compound	symmetry	functional	result
Dy3NiGaSe7	P63	r2SCAN	zz component of the Ni electric-field-gradient tensor in its principal axis system 1.12 ×10²¹ V/m²; EFG asymmetry parameter η at the Ni site 0.01; magnitude of e²qQ/h at the Ni site 4.40 MHz; highest NQR transition frequency for Ni 2.20 MHz; zz component of the Ga electric-field-gradient tensor in its principal axis system 0.67 ×10²¹ V/m²; EFG asymmetry parameter η at the Ga site 0.00
Sc<sub>3</sub>Ni<sub>7</sub>Cu<sub>2</sub>	R-3m	r2SCAN	CIELAB lightness L* 83; a* 2; color parameter b* 5; chroma C* 5
Na3N	Pnma	r2SCAN	optical reflectivity R at 450 nm 34 %; optical reflectivity R at 550 nm 29 %; optical reflectivity R at 633 nm 26 %; optical reflectivity R at 650 nm 26 %
Pt3Se4	R-3m	HSE06	computed band gap 0.00 eV
PdPt<sub>2</sub>Bi	Imma	r2SCAN	occupation n_4d per Pd atom 9.3; band center ε_4d − E<sub>F</sub> of occupied Pd states -2.81 eV; occupation n_5d per Pt atom 9.1; band center ε_5d − E<sub>F</sub> of occupied Pt states -3.01 eV; occupation n_6s per Bi atom 1.8; band center ε_6s − E<sub>F</sub> of occupied Bi states -11.24 eV
Ba<sub>4</sub>Pt	P2/m	r²SCAN+rVV10	elastic constant C<sub>44</sub> 9.0 GPa; elastic constant C<sub>55</sub> 1.0 GPa; elastic constant C<sub>66</sub> 8.2 GPa; elastic constant C<sub>15</sub> 1.7 GPa; elastic constant C<sub>25</sub> -0.2 GPa; elastic constant C<sub>35</sub> -2.4 GPa
Ti<sub>2</sub>RuRh<sub>9</sub>	P4/mmm	r2SCAN	elastic constant C<sub>11</sub> 419 GPa; elastic constant C<sub>12</sub> 193 GPa; elastic constant C<sub>13</sub> 188 GPa; elastic constant C<sub>33</sub> 414 GPa; elastic constant C<sub>44</sub> 188 GPa; elastic constant C<sub>66</sub> 189 GPa
AgMgVCl<sub>6</sub>	P-31c	r²SCAN+U shifted to the HSE06 gap	computed absorption edge offset above E<sub>g</sub> 0.12 eV; threshold energy for direct absorption of 10 per micrometer 4.25 eV; direct absorption coefficient at 589 nm 0.00 per μm; η<sub>max</sub> of an ideal 0.5 μm thick solar cell (direct transitions only) 6.3 %
Hf<sub>2</sub>VTe<sub>4</sub>	C2/m	HSE06	computed band gap 0.00 eV
La<sub>2</sub>YScO<sub>6</sub>	P2<sub>1</sub>/c	r²SCAN+SOC	valence-band spin-splitting energy 0.00 meV; linear-in-k valence-band spin-splitting parameter 0.00 eV Å; spin splitting Δ<sub>CB</sub> 0.00 meV; conduction band spin splitting parameter α<sub>c</sub> 0.00 eV Å
C<sub>20</sub>H<sub>24</sub>N<sub>4</sub>O<sub>8</sub>	P-1	r²SCAN+rVV10	m<sub>h</sub>* (2° from a) 1.4 m_0; valence-band hole effective mass at an angle of 2° to c 5.7 m_0
TiTaNb<sub>2</sub>Mo	P2<sub>1</sub>/m	r2SCAN	N(E<sub>F</sub>) with SOC 1.05 per eV per atom